When RbKAgO(NO₃) [No. 75] is calculated with DFT (r2SCAN), the theoretical band-gap energy is 1.0 eV.

When SrSiB₂O₆ [No. 1] is calculated with DFT (r2SCAN), the shear modulus G is 51 GPa and the elastic modulus (E) is 127 GPa.

When InGaV₂O₆ (indium gallium vanadium oxide) [No. 12] is calculated with r²SCAN+U, the volume is 11 Å^3/atom.

We ran r²SCAN+rVV10 on Ti2OsTe4 [Cm] (remark: the magnetic order is undecided) and found that its magnetization M is 0.0 μ_B/atom.